First-principles data

## Ta2AsP3 [No. 1]
LAK results
remark: doubtful: it includes the strain energy of another functional's geometry
energy of mixing from TaAs2 and TaP2 in the C2/m structure: 8.713 meV/atom